PBEsol ΔSCF on r2SCAN+rVV10 geometries predicts that a surface Cu atom (bonded to H and 9 Cu, and to Si of the adsorbate; level with the adsorbate-free surface's top heavy atom; one of 2 alike) beside intact adsorbed Si2H6 on bare Cu(111) surface (adsorbate coverage of 1.14 per nm²) (remark: its lab check passed, but had no case like this; partly dissociated, with a bond stretched by over 18%; at best metastable, as a reacted form is lower) has a core-level Cu 2p3/2 binding energy (from the Fermi level, calibrated to one measured line) of 933.25 eV and a core-level Cu 2p3/2 binding-energy shift (relative to the substrate's own line) of 0.43 eV.